1. amorphous Al2O3 with 7.2 OH per nm², band of the Al-O stretch of OH bonded to Al (the highest in wavenumber of 3 such; one mode per cell), 1.1 nm² cell: r2SCAN+rVV10 (remark: one small patch, and a learned potential made the glass) mean bond length ⟨r⟩ of the stretching bonds 1.717 Å, interatomic force constant along the bond axis, from the Cartesian Hessian 21.4 eV/Å², band composition (share of the assigned motion) 74 %
2. a-SiO2 surface at a coverage of 4.1 F atoms per nm², band of the antisymmetric Si-F stretch of F bonded to Si (one mode per cell), simulation cell of 1.5 nm²: rev-vdW-DF2 (remark: one small patch, and a learned potential made the glass) mean bond length ⟨r⟩ of the stretching bonds 1.581 Å
3. clean, 2×1-reconstructed (001) face of silicon, band of the antisymmetric C-H stretch of CH3 bonded to Si (2 modes per cell) at the reacting site after the step SiH3CH3(g) → SiH2CH3* + H* (at the two atoms of one dimer (bare Si and bare Si)), simulation cell of 2.4 nm²: rev-vdW-DF2 (remark: the product may have lower forms) mean bond length ⟨r⟩ of the stretching bonds 1.102 Å
4. Si3N4(0001) (β phase, clean surface), band of the C-H stretch of CH3 bonded to C (the highest in wavenumber of 3 such; one mode per cell) at the reacting site after the step Hf(NEtMe)4 → Hf(NEtMe)3* + NEtMe*, simulation cell of 1.5 nm²: PBEsol (remark: the product may have lower forms) mean bond length ⟨r⟩ of the stretching bonds 1.100 Å